Formula  System  Functional  Remark  Product-state length of the new Cl-Zn bond [Å]
fluorinated wurtzite ZnO(10-10), with 11.9 F per nm²  ligand transfer F* + SiF2Cl2 → Cl* + SiF3Cl, which hands Cl to a top Zn atom (originally bonded to 4 F and 1 O), 1.34 nm² cell  r2SCAN+rVV10  the surface is metastable, as it has a lower form  2.29